DFT results

With hybrid DFT (HSE06), we obtain for yttrium-site nickel (Ni_Y) in cubic O3Y2 (space group Ia-3, #206) (Y sublattice position coordinated by 6 O atoms, mean separation 2.28 Å, total spin magnetization 1 μB (charge state -2), 0 μB (charge state -3), metastable state of the -3 defect) (remark: it has rearranged away from the named sites; a lower electronic state was found; one charge would lose its carrier to a band; the host also self-traps holes; such energies were too low in their lab check) a vertical emission energy if radiative (hole capture at charge -3) of 4.27 eV.

With DFT (r2SCAN), we obtain for S-doped BP (F-43m, 3.12% of P sites substituted, 1.3×10²¹ cm⁻³) (neutral dopants in a periodic supercell, undoped r2SCAN lattice parameters, without SOC) (remark: the same calculation in HSE06 missed its lab check) an optical effective mass (undoped host with as many electrons in rigid bands) of 0.414 m_e and a unscreened plasma energy (undoped host with as many electrons in rigid bands) of 2.11 eV.

Calculations on the reaction Cu(dmap)2* → Cu(CH3N(CH3)CH2CH(CH2)O)(dmap)* + H* on Al-terminated θ-CuAl2(001) precovered with 16.4 H per nm² (1.83 nm² cell, dmap: 1-dimethylamino-2-propoxide) with r2SCAN+rVV10//rev-vdW-DF2 (remark: the same calculation in rev-vdW-DF2 missed its lab check on clean surfaces' barriers; the surface itself rearranges; a bond is so stretched that an adsorbate may be little more than its pieces; the layer rearranges into a higher form than its reference, and a lower one may exist; an adsorbed state may be short-lived; it may split as it lands; the barrier may be far too high, as the path may not begin at the reactant's lowest pose; may include a further rebuilding of the surface) yield an activation barrier from the adsorbed reactant of 3.79 eV.

With harmonic transition-state theory on rev-vdW-DF2, we obtain for the reaction Hf(CH3O)(MeCp)(CH3)* → Hf(CH3O)(CH3)* + (MeCp)* on Hf/N-terminated HfN(100) (remark: this method missed its lab check on barriers) a log10 of the forward rate constant in s⁻¹ (200 °C) of -3.0, a log10 of the forward rate constant in s⁻¹ (300 °C) of -0.3, a log10 of the forward rate constant in s⁻¹ (400 °C) of 1.6 and a log10 of the backward rate constant in s⁻¹ (300 °C, per site at unit coverages) of 4.0.